Computed values

Formula; Symmetry; Case; Method; Remark; Result
CuAu-ordered AlGaAs2; P-4m2; Fe_Ga center, an ordered alloy, with the pure elements as reservoirs; DFT-HSE06; "a hybrid suits this metal reservoir poorly; not checked against measurements"; "formation energy with Fermi level in mid gap 0.97 eV; most stable charge with Fermi level in mid gap -1 e; formation energy with Fermi level at valence band top (charge 0) 1.33 eV; formation energy with Fermi level at valence band top (charge -1) 1.89 eV"
Al7GaN8; Cm; Cl_N center, an ordered alloy, on the 4b site with 3 Al + 1 Ga neighbours at a mean 1.90 Å, with the pure elements as reservoirs; rev-vdW-DF2 with HSE06 band edges; "a lower state may be missing; not converged with the cell's size; not checked against measurements"; "formation energy with Fermi level in mid gap 3.33 eV; most stable charge with Fermi level in mid gap 2 e"
3C-silicon carbide; -; In_Si center, with the pure elements as reservoirs; DFT-HSE06; not checked against measurements; "formation energy with Fermi level in mid gap 4.30 eV; most stable charge with Fermi level in mid gap -1 e; formation energy with Fermi level at valence band top (charge 0) 4.88 eV; formation energy with Fermi level at valence band top (charge -1) 5.41 eV"
Al7BN8; Cm; C_B center, an ordered alloy, with the pure elements as reservoirs; rev-vdW-DF2 with HSE06 band edges; not checked against measurements; "formation energy with Fermi level in mid gap 4.36 eV; most stable charge with Fermi level in mid gap 1 e"
cristobalite-like germanium diselenide; I-42d; C_Ge center, with the pure elements as reservoirs; r2SCAN+rVV10 with HSE06 band edges; not checked against measurements; "formation energy with Fermi level in mid gap 3.37 eV; most stable charge with Fermi level in mid gap 0.00 e"
rhombohedral aluminium fluoride; -; Co_i center, with the pure elements as reservoirs; DFT-HSE06; "a lower state may be missing; a hybrid suits this metal reservoir poorly; not checked against measurements"; "formation energy with Fermi level in mid gap 2.02 eV; most stable charge with Fermi level in mid gap 2 e; formation energy with Fermi level at valence band top (charge +2) -8.51 eV; formation energy with Fermi level at valence band top (charge +1) -3.05 eV; formation energy with Fermi level at valence band top (charge -1) 14.76 eV; formation energy with Fermi level at valence band top (charge -2) 25.18 eV"
alpha-stannous oxide; P4/nmm; Y_Sn center, with the pure elements as reservoirs; r2SCAN+rVV10 with HSE06 band edges; "an unsure finite-size correction; not checked against measurements"; "formation energy with Fermi level in mid gap -3.94 eV; most stable charge with Fermi level in mid gap 1 e"
2H-WSe2; P63/mmc; S on Se's site, with the pure elements as reservoirs; r2SCAN+rVV10 with HSE06 band edges; not checked against measurements; "formation energy with Fermi level in mid gap -0.44 eV; most stable charge with Fermi level in mid gap 0.00 e"